We ran DFT (LDA) on the Pt_{Rh} defect in RhZn7 in Fm-3m (1/4 substitution) and found that its D(E) averaged from about 0.4 eV below to about 0.4 eV above EF is 0.285 states/eV per atom.

We ran SevenNet-0 (machine-learned potential) on LaSnSbO6 in P-31m and found that its ΔEf is -2.16 eV/atom.

We ran DFT (PBEsol) on the Cs_{K}× defect in Cs2K2HgAs2 in R-3m (28-atom supercell, referenced to the pure elements) and found that its defect formation energy is 0.00 eV.

When a (100)-oriented BaCuPS4 surface in I-4 (10.1 Å thick film) is calculated with PET-OMat-S (machine-learned potential), the surface formation energy is 0.14 J m-2.

We ran DFT (r2SCAN) on the Ti_{V} defect (site 4 of 4) in Ba8V7O22 in R-3m (1/7 substitution) (remark: doubtful: the average over energy may be far from the value at the Fermi level itself, and can even change the other way) and found that its D(E) averaged from about 0.4 eV below to about 0.4 eV above EF is 0.145 states/eV per atom.

When a (110)-oriented SrY4Rh5 surface in P4/mmm (4.8 Å thick film) is calculated with DFT (r2SCAN), the work function Φ is 3.12 eV.

When SrLaNiO4 in Cmcm is calculated with PBEsol+DMFT, the largest lasting magnetic moment of any d shell in the paramagnetic regime is 0.544 μ_B, the largest instantaneous d-electron local moment is 1.348 μ_B and the mass enhancement m*/m is 2.434.

We ran vdW-DF3-opt2 on a (010)-oriented Al2Si2O7 surface in C2/m (8.1 Å thick film) and found that its theoretical VBM–CBM gap is 4.44 eV.